Y3AsO6 (Cmc21) was studied in r²SCAN shifted to the HSE06 gap, where its direct-transition absorption onset at α = 1 × 10⁴ cm⁻¹ equals 4.31 eV, its calculated offset of the absorption onset above the band gap equals 0.20 eV, its direct-transition absorption onset at α = 10 × 10⁴ cm⁻¹ equals 4.33 eV, its optical absorption coefficient for vertical transitions at a wavelength of 589 nm equals 0.00 per μm and its maximum theoretical PV efficiency for a 0.5-micrometer-thick absorber (direct absorption only) equals 0.0 %. Within r²SCAN+rVV10 shifted to the HSE06 gap, Tl5LaCl8 (thallium lanthanum chloride) (I-4) is found to have a direct-transition absorption onset at α = 1 × 10⁴ cm⁻¹ of 4.46 eV, a calculated offset of the absorption onset above the band gap of 0.17 eV, a direct-transition absorption onset at α = 10 × 10⁴ cm⁻¹ of 4.63 eV, an optical absorption coefficient for vertical transitions at a wavelength of 589 nm of 0.00 per μm and a maximum theoretical PV efficiency for a 0.5-micrometer-thick absorber (direct absorption only) of 0.0 %. Cs2Zn(SO4)2·6H2O Tutton's salt was studied in r²SCAN shifted to the HSE06 gap, where its direct-transition absorption onset at α = 1 × 10⁴ cm⁻¹ equals 7.97 eV, its calculated offset of the absorption onset above the band gap equals 1.20 eV, its direct-transition absorption onset at α = 10 × 10⁴ cm⁻¹ equals 8.82 eV, its optical absorption coefficient for vertical transitions at a wavelength of 589 nm equals 0.00 per μm and its maximum theoretical PV efficiency for a 0.5-micrometer-thick absorber (direct absorption only) equals 0.0 %. Within r²SCAN+rVV10 shifted to the HSE06 gap, C12H7Cl4NO2S (P-1) is found to have a direct-transition absorption onset at α = 1 × 10⁴ cm⁻¹ of 4.10 eV, a calculated offset of the absorption onset above the band gap of 0.11 eV, a direct-transition absorption onset at α = 10 × 10⁴ cm⁻¹ of 4.69 eV, an optical absorption coefficient for vertical transitions at a wavelength of 589 nm of 0.00 per μm and a maximum theoretical PV efficiency for a 0.5-micrometer-thick absorber (direct absorption only) of 0.0 %. BiRhCl6 (C2) was studied in r²SCAN+rVV10 shifted to the HSE06 gap, where its direct-transition absorption onset at α = 1 × 10⁴ cm⁻¹ equals 2.95 eV, its calculated offset of the absorption onset above the band gap equals 0.25 eV, its direct-transition absorption onset at α = 10 × 10⁴ cm⁻¹ equals 4.42 eV, its optical absorption coefficient for vertical transitions at a wavelength of 589 nm equals 0.00 per μm and its maximum theoretical PV efficiency for a 0.5-micrometer-thick absorber (direct absorption only) equals 4.4 %. Within r²SCAN+rVV10 shifted to the HSE06 gap, ordered FrI0.75Cl0.25 (Cmmm) is found to have a direct-transition absorption onset at α = 1 × 10⁴ cm⁻¹ of 4.61 eV, a calculated offset of the absorption onset above the band gap of 0.12 eV, a direct-transition absorption onset at α = 10 × 10⁴ cm⁻¹ of 5.41 eV, an optical absorption coefficient for vertical transitions at a wavelength of 589 nm of 0.00 per μm and a maximum theoretical PV efficiency for a 0.5-micrometer-thick absorber (direct absorption only) of 0.0 %. Ce2SiO4Se (Pbcm) was studied in r²SCAN+U shifted to the HSE06 gap, where its direct-transition absorption onset at α = 1 × 10⁴ cm⁻¹ equals 3.64 eV, its calculated offset of the absorption onset above the band gap equals 0.19 eV, its direct-transition absorption onset at α = 10 × 10⁴ cm⁻¹ equals 4.84 eV, its optical absorption coefficient for vertical transitions at a wavelength of 589 nm equals 0.00 per μm and its maximum theoretical PV efficiency for a 0.5-micrometer-thick absorber (direct absorption only) equals 0.8 %. Within r²SCAN+rVV10 shifted to the HSE06 gap, K2NdYS4 (P2/m) (remark: 4f levels left out) is found to have a direct-transition absorption onset at α = 1 × 10⁴ cm⁻¹ of 3.66 eV, a calculated offset of the absorption onset above the band gap of 0.50 eV, a direct-transition absorption onset at α = 10 × 10⁴ cm⁻¹ of 3.84 eV, an optical absorption coefficient for vertical transitions at a wavelength of 589 nm of 0.00 per μm and a maximum theoretical PV efficiency for a 0.5-micrometer-thick absorber (direct absorption only) of 0.9 %. Within r²SCAN+rVV10 shifted to the HSE06 gap, GaC4N2H4I3 (P-1) is found to have a direct-transition absorption onset at α = 1 × 10⁴ cm⁻¹ of 3.32 eV, a calculated offset of the absorption onset above the band gap of 0.03 eV, a direct-transition absorption onset at α = 10 × 10⁴ cm⁻¹ of 4.84 eV, an optical absorption coefficient for vertical transitions at a wavelength of 589 nm of 0.00 per μm and a maximum theoretical PV efficiency for a 0.5-micrometer-thick absorber (direct absorption only) of 2.1 %. In2NpO6 (indium neptunium oxide) (P42/mnm) was studied in r²SCAN shifted to the HSE06 gap, where its direct-transition absorption onset at α = 1 × 10⁴ cm⁻¹ equals 3.79 eV, its calculated offset of the absorption onset above the band gap equals 0.42 eV, its direct-transition absorption onset at α = 10 × 10⁴ cm⁻¹ equals 4.28 eV, its optical absorption coefficient for vertical transitions at a wavelength of 589 nm equals 0.00 per μm and its maximum theoretical PV efficiency for a 0.5-micrometer-thick absorber (direct absorption only) equals 0.4 %. Bi2Ti2O7 (Ima2) was studied in r²SCAN shifted to the HSE06 gap, where its direct-transition absorption onset at α = 1 × 10⁴ cm⁻¹ equals 4.03 eV, its calculated offset of the absorption onset above the band gap equals 0.28 eV, its direct-transition absorption onset at α = 10 × 10⁴ cm⁻¹ equals 4.10 eV, its optical absorption coefficient for vertical transitions at a wavelength of 589 nm equals 0.00 per μm and its maximum theoretical PV efficiency for a 0.5-micrometer-thick absorber (direct absorption only) equals 0.0 %. Within r²SCAN shifted to the HSE06 gap, Ba4TiSn3Si12O36 (P312) is found to have a direct-transition absorption onset at α = 1 × 10⁴ cm⁻¹ of 5.32 eV, a calculated offset of the absorption onset above the band gap of 0.02 eV, a direct-transition absorption onset at α = 10 × 10⁴ cm⁻¹ of 5.55 eV, an optical absorption coefficient for vertical transitions at a wavelength of 589 nm of 0.00 per μm and a maximum theoretical PV efficiency for a 0.5-micrometer-thick absorber (direct absorption only) of 0.0 %.